Relaxed structures from a DFT study of a Ga vacancy near the interface of HfO2 on GaN(0001)

They can include metastable forms and reference structures, such as a clean host or a free molecule. Learned potentials proposed many of the starting structures, and made any amorphous part.

A periodic cell (Ga74H4Hf36N75O73, charge +3), relaxed in r2SCAN:
262
Lattice="11.4785 0 0 -0.4415 11.47 0 0.3635 -0.1144 23.3649" pbc="T T T"
N 6.77 0.625 0.037
N 1.022 10.477 0.036
N 0.665 1.963 0.145
N 9.027 2.928 0.131
N 10.312 8.058 0.057
N 5.733 3.66 0.189
N 7.062 8.804 0.182
N 4.236 9.563 0.158
N 9.39 11.179 0.218
N 3.704 1.221 0.272
N 8.068 5.821 0.284
N 4.926 6.603 0.303
N 1.962 7.394 0.369
Ga 0.61 8.632 0.71
Ga 8.861 9.317 0.653
Ga 2.85 10.782 0.689
Ga 8.521 1.072 0.753
Ga 5.446 1.848 0.843
Ga 7.547 4.008 0.846
N 2.49 4.379 0.759
Ga 5.906 10.243 0.806
Ga 0.171 0.161 0.865
Ga 10.765 3.006 0.908
Ga 9.704 6.536 0.92
Ga 2.309 2.287 1.01
Ga 4.491 4.881 1.005
Ga 6.684 7.088 1
Ga 3.636 7.895 1.001
N 1.45 4.693 1.44
N 8.542 0.925 2.708
N 1.503 5.296 2.655
N 0.563 8.554 2.718
N 8.965 9.299 2.67
N 2.801 10.813 2.7
N 0.144 0.13 2.781
N 5.454 1.685 2.777
N 10.746 3.159 2.806
N 7.653 3.965 2.79
N 9.874 6.237 2.765
N 5.903 10.125 2.77
N 2.379 2.372 2.895
N 4.588 4.738 2.919
N 6.775 7.015 2.89
N 3.703 7.794 2.904
Ga 6.79 0.41 3.417
Ga 3.72 1.074 3.44
Ga 8.959 2.67 3.443
Ga 11.149 4.936 3.436
Ga 1.911 7.324 3.353
Ga 10.297 8.079 3.411
Ga 7.22 8.838 3.424
Ga 4.145 9.602 3.437
Ga 1.048 10.315 3.403
Ga 9.393 11.072 3.376
Ga 0.584 1.879 3.499
Ga 5.911 3.438 3.476
Ga 8.084 5.723 3.485
Ga 5.009 6.522 3.54
Ga 2.909 4.114 3.558
N 1.874 7.189 5.306
N 10.27 7.988 5.349
N 9.399 11.034 5.328
N 6.775 0.342 5.354
N 3.679 1.083 5.371
N 0.565 1.862 5.41
N 8.975 2.629 5.38
N 5.885 3.396 5.402
N 2.78 4.156 5.44
N 11.169 4.925 5.361
N 8.088 5.695 5.407
N 4.996 6.469 5.449
N 7.203 8.764 5.369
N 4.113 9.523 5.376
N 1.016 10.271 5.352
Ga 0.116 0.059 6.012
Ga 8.531 0.83 6.02
Ga 5.449 1.593 6.007
Ga 2.343 2.338 6.028
Ga 7.653 3.898 6.039
Ga 4.572 4.677 6.05
Ga 1.442 5.436 6.042
Ga 9.85 6.21 6.039
Ga 3.642 7.736 6.013
Ga 0.559 8.479 5.997
Ga 8.955 9.264 6.034
Ga 5.878 10.025 6.023
Ga 2.781 10.771 6.019
Ga 10.728 3.138 6.058
Ga 6.764 6.991 6.057
N 5.439 1.546 7.928
N 2.331 2.319 7.949
N 0.536 8.436 7.947
N 2.763 10.733 7.95
N 11.583 0.044 7.952
N 8.52 0.781 7.962
N 10.726 3.108 8.013
N 7.646 3.857 7.968
N 4.548 4.632 7.966
N 1.429 5.39 7.983
N 9.832 6.161 7.981
N 6.737 6.941 7.996
N 3.621 7.686 7.96
N 8.943 9.22 7.98
N 5.858 9.969 7.961
Ga 6.747 0.269 8.605
Ga 3.673 1.049 8.557
Ga 0.581 1.803 8.621
Ga 8.946 2.553 8.602
Ga 5.863 3.326 8.553
Ga 2.783 4.101 8.56
Ga 8.055 5.652 8.608
Ga 4.957 6.42 8.616
Ga 1.864 7.179 8.614
Ga 4.095 9.463 8.603
Ga 0.985 10.229 8.559
Ga 11.141 4.903 8.662
Ga 10.243 7.943 8.65
Ga 7.181 8.722 8.668
Ga 9.398 10.985 8.652
N 6.737 0.221 10.541
N 3.683 1.024 10.468
N 5.853 3.278 10.464
N 2.807 4.05 10.484
N 8.012 5.605 10.541
N 0.965 10.202 10.484
N 0.599 1.783 10.595
N 8.932 2.497 10.563
N 4.913 6.383 10.573
N 1.827 7.129 10.581
N 10.212 7.904 10.604
N 7.152 8.696 10.617
N 4.064 9.431 10.552
N 9.405 10.954 10.608
N 11.133 4.879 10.663
Ga 2.414 2.282 11.134
Ga 10.702 3.052 11.093
Ga 7.587 3.8 11.056
Ga 4.566 4.551 11.126
Ga 1.504 5.286 11.12
Ga 0.497 8.455 11.116
Ga 2.736 10.728 11.059
Ga 11.609 -0.024 11.236
Ga 8.471 0.682 11.19
Ga 5.436 1.517 11.161
Ga 6.705 6.904 11.171
Ga 3.587 7.672 11.192
Ga 9.725 6.145 11.305
Ga 5.799 9.957 11.279
Ga 8.913 9.181 11.367
O 2.488 10.979 12.841
O 10.594 2.786 12.944
O 7.514 3.61 12.908
O 4.83 4.167 12.943
O 2.081 5.198 12.929
H 8.889 9.273 12.918
O 5.395 1.248 12.953
O 2.542 2.328 13.026
O 6.405 6.799 13.006
O 0.62 8.557 12.99
O 0.332 -0.006 13.114
O 8.298 0.567 13.124
O 9.211 6.232 13.064
O 3.365 7.807 13.075
O 5.644 9.891 13.134
Hf 0.688 1.834 13.932
Hf 8.822 2.415 13.906
Hf 1.487 6.941 13.874
Hf 3.961 0.722 14.117
Hf 6.452 5.008 14.106
Hf 5.098 7.92 14.17
Hf 3.347 4.244 14.314
Hf 1.232 10.104 14.31
O 4.689 5.946 14.629
O 11.379 5.877 14.634
Hf 6.881 10.929 14.608
O 6.801 8.877 14.935
Hf 9.374 6.138 14.997
O 1.482 3.292 15.129
O 8.801 4.058 15.057
O 3.102 10.318 15.101
O 1.891 0.729 15.154
O 10.451 1.739 15.326
O 4.041 2.401 15.45
O 2.361 5.769 15.396
O 5.592 0.267 15.51
O 1.434 8.17 15.465
O 7.764 1.679 15.617
O 7.372 6.298 15.676
O 5.977 3.999 15.787
O -0.126 10.105 15.792
O 8.533 10.581 15.869
O 4.266 8.225 16.105
O 9.654 7.848 16.236
Hf 0.623 4.781 16.253
Hf 10.613 0.061 16.612
Hf 6.01 2.091 16.649
Hf 7.726 8.582 16.651
O 9.896 5.181 16.791
Hf 4.172 10.225 16.799
Hf 2.498 2.01 16.876
Hf 9.207 3.045 16.931
Hf 2.923 6.978 16.947
Hf 0.002 8.496 17.149
O 6.228 10.059 17.068
O 2.323 4.075 17.296
O 4.456 5.608 17.314
O 0.668 6.427 17.424
O 11.236 3.486 17.529
Hf 6.463 5.346 17.457
O 3.511 0.285 17.636
O 0.877 1.177 17.697
O 7.388 3.372 17.665
O 1.999 8.738 17.876
O 9.736 1.326 17.997
O 6.655 7.391 17.974
O 10.588 10.113 18.139
O 4.03 2.578 18.346
O 6.053 0.831 18.355
O 8.153 9.366 18.628
Hf 10.302 5.571 18.705
O 8.331 5.781 18.752
O 4.414 9.598 18.786
Hf 3.498 4.552 18.895
O 2.927 6.56 19.018
O 10.593 7.548 19.088
Hf 6.344 10.409 19.076
Hf 11.38 2.228 19.163
O 5.593 4.69 19.328
O 9.783 3.63 19.422
Hf 4.209 0.871 19.573
O 1.581 3.555 19.651
Hf 2.889 8.597 19.692
Hf 7.747 7.453 19.763
Hf 9.609 10.322 19.872
O 8.315 0.009 20.331
O 11.318 0.476 20.284
O 2.438 10.511 20.273
O 6.378 8.852 20.45
O 5.206 11.315 20.69
O 5.315 2.304 20.871
O 1.378 7.683 20.949
O 9.02 8.578 20.937
O 2.628 1.465 20.99
O 9.966 5.783 21.009
O 11.201 9.688 21.064
O 7.686 3.197 21.231
Hf 5.826 4.238 21.221
O 6.765 6.348 21.246
O 3.985 7.673 21.193
Hf 10.845 7.68 21.205
Hf 6.992 1.149 21.341
O 11.247 2.788 21.293
O 3.632 4.575 21.255
Hf 9.591 3.846 21.409
Hf 1.021 11.222 21.368
Hf 1.714 3.307 21.605
Hf 2.517 6.383 21.971
O 0.991 5.102 22.117
Hf 5.714 8.034 22.086
H 4.013 1.222 22.622
H 9.799 11.117 22.565
H 8.266 5.927 22.659

A periodic cell (Ga74H4Hf36N75O73, charge +4, net moment 1 μB), relaxed in r2SCAN:
262
Lattice="11.4785 0 0 -0.4415 11.47 0 0.3635 -0.1144 23.3649" pbc="T T T"
N 6.777 0.485 0.043
N 9.115 2.756 0.135
N 5.924 3.47 0.07
N 10.253 7.988 0.079
N 0.993 10.345 0.112
N 0.724 1.853 0.151
N 4.83 6.494 0.23
N 6.997 8.713 0.192
N 4.172 9.418 0.184
N 9.395 11.082 0.224
N 3.759 1.031 0.348
N 8.037 5.739 0.342
N 1.869 7.304 0.296
N -0.153 5.004 0.422
Ga 4.549 4.646 0.715
Ga 8.803 9.247 0.652
Ga 8.511 0.942 0.771
Ga 5.48 1.73 0.846
Ga 7.626 3.892 0.844
Ga 0.534 8.546 0.781
Ga 5.857 10.15 0.831
Ga 2.834 10.668 0.762
Ga 0.177 0.09 0.884
Ga 2.4 2.252 0.978
Ga 10.8 2.804 0.973
Ga 9.64 6.484 0.996
Ga 6.609 6.968 0.969
Ga 3.567 7.73 1.027
N 8.512 0.889 2.717
N 4.5 4.673 2.705
N 0.508 8.541 2.749
N 8.907 9.267 2.671
N 2.756 10.778 2.742
N 0.103 0.111 2.796
N 5.432 1.646 2.776
N 10.731 3.142 2.823
N 7.631 3.924 2.784
N 9.801 6.232 2.836
N 5.852 10.091 2.777
N 2.339 2.378 2.854
N 6.697 6.967 2.864
N 3.619 7.758 2.911
N 1.417 5.457 3.038
Ga 6.756 0.379 3.421
Ga 3.681 1.071 3.422
Ga 8.927 2.64 3.449
Ga 5.841 3.428 3.409
Ga 2.792 4.162 3.436
Ga 1.826 7.298 3.444
Ga 10.239 8.065 3.44
Ga 7.161 8.789 3.408
Ga 4.096 9.557 3.442
Ga 1 10.294 3.421
Ga 9.356 11.038 3.382
Ga 0.574 1.861 3.498
Ga 11.1 4.935 3.47
Ga 8.018 5.695 3.486
Ga 4.922 6.441 3.458
N 5.84 3.416 5.348
N 9.358 11.04 5.331
N 6.74 0.351 5.355
N 3.641 1.095 5.356
N 0.529 1.871 5.406
N 8.932 2.635 5.38
N 2.743 4.172 5.379
N 11.106 4.931 5.402
N 8.035 5.702 5.405
N 4.94 6.457 5.387
N 1.83 7.237 5.392
N 10.228 8.004 5.371
N 7.159 8.763 5.356
N 4.078 9.527 5.376
N 0.974 10.282 5.364
Ga 11.556 0.072 6.001
Ga 8.496 0.842 6.014
Ga 5.412 1.62 5.975
Ga 2.313 2.37 5.987
Ga 7.602 3.91 6.017
Ga 4.518 4.678 6.005
Ga 1.405 5.446 6.02
Ga 9.793 6.228 6.039
Ga 6.704 6.99 6.02
Ga 3.613 7.742 5.999
Ga 0.507 8.507 6.026
Ga 8.908 9.274 6.028
Ga 5.841 10.037 6.001
Ga 2.745 10.784 6
Ga 10.683 3.144 6.051
N 11.55 0.07 7.94
N 5.409 1.608 7.909
N 2.293 2.362 7.918
N 4.51 4.67 7.934
N 3.592 7.726 7.946
N 5.827 10.021 7.941
N 2.733 10.77 7.936
N 8.492 0.83 7.959
N 10.678 3.137 8.005
N 7.605 3.906 7.957
N 1.389 5.425 7.972
N 9.785 6.211 7.983
N 6.696 6.983 7.971
N 0.493 8.478 7.967
N 8.911 9.262 7.974
Ga 3.641 1.095 8.506
Ga 5.832 3.387 8.543
Ga 2.745 4.143 8.521
Ga 0.956 10.267 8.547
Ga 6.716 0.325 8.567
Ga 0.54 1.836 8.571
Ga 8.898 2.609 8.597
Ga 11.092 4.939 8.621
Ga 8.015 5.701 8.595
Ga 4.919 6.461 8.571
Ga 1.831 7.22 8.582
Ga 7.147 8.771 8.623
Ga 4.069 9.502 8.569
Ga 9.365 11.028 8.634
Ga 10.207 7.988 8.654
N 3.652 1.09 10.427
N 6.716 0.321 10.509
N 0.556 1.819 10.539
N 5.83 3.387 10.478
N 2.765 4.115 10.457
N 7.984 5.7 10.548
N 4.881 6.456 10.525
N 4.058 9.49 10.525
N 0.956 10.245 10.478
N 8.882 2.593 10.576
N 11.073 4.928 10.616
N 1.799 7.189 10.556
N 10.19 7.975 10.618
N 7.132 8.789 10.572
N 9.38 11.025 10.595
Ga 2.349 2.332 11.035
Ga 1.426 5.351 11.034
Ga 2.727 10.788 11
Ga 5.402 1.607 11.095
Ga 10.683 3.099 11.051
Ga 7.559 3.91 11.1
Ga 4.518 4.649 11.072
Ga 6.662 7.008 11.098
Ga 0.482 8.505 11.124
Ga 11.595 0.017 11.199
Ga 8.458 0.772 11.159
Ga 3.558 7.732 11.152
Ga 5.794 10.058 11.2
Ga 9.709 6.214 11.294
Ga 8.884 9.259 11.348
O 2.6 11.003 12.806
O 5.35 1.532 12.898
O 2.416 2.388 12.945
O 10.62 2.757 12.892
O 1.827 5.206 12.87
O 6.34 7.042 12.93
H 8.825 9.372 12.9
O 7.561 3.89 13.01
O 4.67 4.476 12.965
O 3.356 7.864 13.045
O 0.662 8.574 13.021
O 0.411 -0.062 13.073
O 8.356 0.716 13.093
O 9.342 6.275 13.102
O 5.665 10.15 13.083
Hf 8.839 2.594 13.875
Hf 1.537 6.97 13.866
Hf 0.572 1.729 13.972
Hf 3.054 4.002 14.049
Hf 4.059 0.742 14.07
Hf 6.287 5.295 14.084
Hf 5.155 8.32 14.05
Hf 1.391 10.125 14.279
Hf 7.064 11.066 14.589
O 4.784 6.404 14.804
O 11.458 6.069 14.879
O 6.925 9.023 14.853
Hf 9.411 6.098 15.008
O 2.032 0.722 15.071
O 3.284 10.348 15.078
O 1.368 3.213 15.184
O 9.509 3.995 15.153
O 10.492 1.537 15.274
O 4.018 2.497 15.328
O 2.461 5.597 15.299
O 5.721 0.395 15.429
O 7.423 6.354 15.511
O 1.712 8.109 15.535
O 7.907 1.757 15.58
O 6.327 4.014 15.664
O -0.021 10.035 15.703
O 8.604 10.591 15.862
O 4.565 8.505 16.085
O 9.644 7.828 16.196
Hf 0.729 4.819 16.328
Hf 3.618 6.835 16.464
Hf 10.725 -0.043 16.614
Hf 5.975 2.206 16.562
Hf 7.803 8.632 16.607
Hf 4.347 10.456 16.828
Hf 2.547 2.03 16.851
Hf 9.179 2.864 16.956
Hf 0.086 8.414 17.013
O 4.787 5.398 17.117
O 6.353 10.076 17.113
O 8.981 5.11 17.194
O 2.279 4.081 17.381
O 0.837 1.177 17.452
O 11.095 3.636 17.524
Hf 6.828 5.221 17.467
O 0.141 6.305 17.613
O 3.477 0.4 17.665
O 7.356 3.146 17.8
O 4.447 2.774 17.948
O 9.844 1.22 18.027
O 7.042 7.225 17.959
O 1.6 8.911 18.137
O 10.551 9.968 18.09
O 5.956 0.686 18.151
O 3.097 6.609 18.48
Hf 3.678 4.63 18.735
O 8.155 9.385 18.69
O 4.388 9.576 18.689
Hf 10.112 5.328 18.774
Hf 11.584 2.084 19.105
Hf 6.357 10.412 19.132
O 5.621 4.919 19.279
Hf 4.38 1.245 19.445
O 2.277 2.498 19.37
O 9.917 7.254 19.37
O 8.081 5.333 19.539
Hf 2.925 8.479 19.468
O 9.988 3.395 19.564
Hf 7.836 7.485 19.83
Hf 9.633 10.328 19.862
O 11.422 0.484 20.333
O 8.296 0.024 20.352
O 6.33 8.817 20.437
O 5.632 0.007 20.593
O 5.522 2.568 20.625
Hf 6.653 4.429 20.827
O 3.097 4.633 20.782
O 1.237 7.154 20.808
O 2.57 9.889 20.791
O 11.306 9.534 20.87
O 4.009 7.475 21.056
O 8.991 8.743 21.1
O 2.987 1.033 21.203
O 8.043 2.995 21.189
O 0.387 3.096 21.163
Hf 10.746 7.623 21.25
Hf 7.012 1.18 21.402
O 10.228 5.54 21.381
O 6.847 6.435 21.415
Hf 2.302 2.885 21.494
Hf 9.953 3.615 21.543
Hf 1.169 10.919 21.451
Hf 2.641 6.355 21.858
Hf 5.669 8.031 22.12
H 9.785 11.037 22.572
H 4.049 0.946 22.692
H 8.351 5.825 22.708
N 1.107 5.15 23.172
O 3.27 3.688 23.326

A periodic cell (Ga74H4Hf36N75O73, charge +4, net moment 1 μB), relaxed in r2SCAN:
262
Lattice="11.4785 0 0 -0.4415 11.47 0 0.3635 -0.1144 23.3649" pbc="T T T"
N 6.771 0.63 0.031
N 10.316 8.056 0.049
N 1.026 10.479 0.033
N 0.669 1.971 0.137
N 9.03 2.931 0.123
N 5.73 3.665 0.172
N 7.064 8.804 0.178
N 4.237 9.565 0.152
N 9.391 11.18 0.215
N 3.704 1.223 0.273
N 8.07 5.822 0.28
N 4.923 6.606 0.295
N 1.963 7.405 0.363
N 2.481 4.384 0.74
Ga 0.608 8.635 0.715
Ga 8.864 9.318 0.652
Ga 2.852 10.784 0.694
Ga 8.521 1.072 0.754
Ga 5.446 1.852 0.84
Ga 7.546 4.01 0.842
Ga 5.908 10.246 0.808
Ga 0.172 0.166 0.86
Ga 10.766 3.009 0.911
Ga 9.703 6.542 0.924
Ga 2.309 2.286 1.017
Ga 4.487 4.881 0.999
Ga 6.684 7.088 1.001
Ga 3.635 7.898 1.005
N 1.44 4.7 1.428
N 1.496 5.29 2.644
N 8.537 0.925 2.708
N 0.557 8.555 2.72
N 8.962 9.299 2.668
N 2.797 10.813 2.701
N 0.14 0.132 2.777
N 5.45 1.687 2.775
N 10.74 3.159 2.807
N 7.648 3.965 2.787
N 9.869 6.239 2.768
N 5.899 10.126 2.768
N 2.373 2.374 2.898
N 4.583 4.739 2.913
N 6.77 7.016 2.89
N 3.698 7.795 2.906
Ga 6.785 0.411 3.418
Ga 3.716 1.076 3.442
Ga 8.953 2.67 3.444
Ga 11.143 4.936 3.436
Ga 1.906 7.33 3.359
Ga 10.29 8.08 3.416
Ga 7.217 8.839 3.425
Ga 4.141 9.604 3.441
Ga 1.042 10.317 3.405
Ga 9.39 11.072 3.376
Ga 0.578 1.879 3.502
Ga 5.906 3.439 3.477
Ga 8.077 5.722 3.486
Ga 5.005 6.522 3.54
Ga 2.904 4.117 3.556
N 1.864 7.19 5.31
N 9.39 11.033 5.331
N 6.766 0.341 5.357
N 3.671 1.084 5.374
N 0.555 1.861 5.413
N 8.964 2.629 5.383
N 5.876 3.396 5.403
N 2.77 4.158 5.439
N 11.159 4.925 5.362
N 8.078 5.694 5.409
N 10.259 7.989 5.354
N 7.195 8.765 5.372
N 4.105 9.524 5.38
N 1.007 10.271 5.355
N 4.988 6.47 5.45
Ga 0.106 0.059 6.015
Ga 8.522 0.828 6.022
Ga 5.441 1.593 6.01
Ga 2.333 2.34 6.027
Ga 7.643 3.898 6.043
Ga 4.563 4.678 6.048
Ga 1.432 5.435 6.042
Ga 9.839 6.209 6.04
Ga 3.633 7.736 6.013
Ga 0.548 8.479 6.001
Ga 8.945 9.264 6.04
Ga 5.87 10.025 6.028
Ga 2.771 10.771 6.02
Ga 10.718 3.138 6.058
Ga 6.757 6.992 6.057
N 5.428 1.546 7.936
N 11.569 0.043 7.959
N 8.506 0.778 7.967
N 2.317 2.32 7.952
N 10.713 3.106 8.017
N 7.631 3.856 7.977
N 4.535 4.635 7.966
N 1.414 5.388 7.987
N 9.816 6.16 7.986
N 6.726 6.944 7.999
N 3.608 7.687 7.962
N 0.521 8.434 7.954
N 8.93 9.219 7.992
N 5.847 9.968 7.971
N 2.749 10.731 7.953
Ga 6.736 0.268 8.61
Ga 3.659 1.048 8.553
Ga 0.568 1.803 8.621
Ga 8.934 2.549 8.601
Ga 5.846 3.329 8.555
Ga 2.771 4.102 8.556
Ga 8.039 5.652 8.611
Ga 4.947 6.424 8.607
Ga 1.851 7.178 8.613
Ga 4.081 9.463 8.603
Ga 0.971 10.228 8.56
Ga 11.123 4.902 8.661
Ga 10.229 7.938 8.657
Ga 7.167 8.72 8.679
Ga 9.384 10.985 8.659
N 3.665 1.021 10.468
N 5.828 3.285 10.476
N 2.797 4.054 10.485
N 0.948 10.198 10.489
N 6.722 0.22 10.557
N 0.586 1.782 10.606
N 8.917 2.489 10.567
N 7.987 5.602 10.551
N 4.903 6.392 10.566
N 1.812 7.125 10.586
N 10.194 7.894 10.62
N 7.134 8.693 10.641
N 4.047 9.43 10.557
N 9.387 10.953 10.621
N 11.108 4.877 10.668
Ga 7.573 3.791 11.047
Ga 2.402 2.285 11.124
Ga 10.684 3.049 11.094
Ga 4.553 4.574 11.117
Ga 1.479 5.281 11.11
Ga 0.481 8.449 11.115
Ga 2.717 10.728 11.056
Ga 11.594 -0.029 11.236
Ga 8.456 0.68 11.207
Ga 5.416 1.518 11.151
Ga 6.683 6.899 11.186
Ga 3.573 7.668 11.185
Ga 9.697 6.136 11.318
Ga 5.779 9.959 11.283
Ga 8.902 9.179 11.38
O 2.486 10.982 12.845
O 7.505 3.568 12.9
O 2.049 5.168 12.919
H 8.9 9.259 12.931
O 5.363 1.311 12.95
O 2.542 2.352 13.03
O 10.582 2.785 12.952
O 4.844 4.303 12.973
O 6.348 6.785 13.04
O 0.631 8.549 12.992
O 0.325 -0.019 13.121
O 9.13 6.185 13.082
O 3.391 7.757 13.081
O 8.286 0.568 13.161
O 5.582 9.896 13.155
Hf 0.673 1.82 13.921
Hf 8.827 2.406 13.929
Hf 1.512 6.93 13.854
Hf 3.969 0.712 14.118
Hf 6.591 4.967 14.142
Hf 5.154 8.055 14.123
Hf 3.284 4.169 14.292
Hf 1.237 10.091 14.308
O 4.697 5.875 14.63
O 11.382 5.877 14.623
Hf 6.94 10.979 14.722
O 6.886 8.913 14.911
Hf 9.4 6.154 15.011
O 1.457 3.273 15.132
O 8.709 4.081 15.053
O 3.107 10.304 15.104
O 1.891 0.727 15.154
O 10.454 1.759 15.338
O 4.026 2.412 15.427
O 2.378 5.738 15.374
O 5.581 0.292 15.53
O 1.464 8.146 15.458
O 7.772 1.66 15.652
O 7.379 6.325 15.685
O 6.012 3.993 15.785
O -0.102 10.088 15.803
O 8.581 10.605 15.915
O 4.319 8.213 16.044
O 9.672 7.849 16.248
Hf 0.625 4.777 16.253
Hf 10.684 0.076 16.641
Hf 5.973 2.103 16.695
Hf 7.743 8.574 16.664
O 9.908 5.154 16.769
Hf 4.176 10.225 16.801
Hf 2.505 1.998 16.869
Hf 2.933 6.995 16.905
Hf 9.2 3.027 16.958
O 6.25 10.075 17.033
O 4.481 5.626 17.211
Hf 0.022 8.489 17.165
O 2.333 4.057 17.281
O 0.69 6.424 17.41
Hf 6.484 5.355 17.465
O 3.525 0.29 17.641
O 11.25 3.5 17.558
O 0.882 1.173 17.697
O 7.384 3.368 17.688
O 2.041 8.747 17.848
O 9.755 1.328 18.011
O 6.66 7.401 17.985
O 10.617 10.111 18.153
O 4.121 2.591 18.264
O 6.078 0.814 18.362
O 8.169 9.367 18.624
Hf 10.308 5.562 18.701
O 8.344 5.791 18.726
O 4.449 9.574 18.765
Hf 3.498 4.544 18.875
O 2.977 6.552 18.958
O 10.63 7.537 19.076
Hf 6.363 10.404 19.071
Hf 11.394 2.236 19.183
O 5.578 4.733 19.307
O 9.777 3.623 19.422
Hf 4.235 0.883 19.584
O 1.64 3.524 19.645
Hf 2.916 8.588 19.681
Hf 7.755 7.449 19.779
Hf 9.626 10.321 19.88
O 8.325 0.006 20.335
O 11.336 0.477 20.295
O 2.471 10.501 20.264
O 6.399 8.855 20.459
O 5.215 11.313 20.684
O 5.329 2.314 20.833
O 1.408 7.667 20.917
O 9.046 8.568 20.926
O 2.653 1.457 20.988
O 9.967 5.784 20.984
O 11.229 9.675 21.049
O 7.689 3.203 21.223
Hf 5.835 4.254 21.212
O 3.649 4.572 21.245
O 6.774 6.338 21.243
O 4.005 7.66 21.171
Hf 10.875 7.67 21.202
Hf 7.003 1.152 21.337
O 11.266 2.812 21.281
Hf 9.594 3.85 21.414
Hf 1.047 11.208 21.363
Hf 1.737 3.31 21.62
Hf 2.542 6.384 21.977
O 1.006 5.113 22.076
Hf 5.717 8.046 22.099
H 4.005 1.219 22.623
H 9.8 11.126 22.562
H 8.265 5.933 22.657
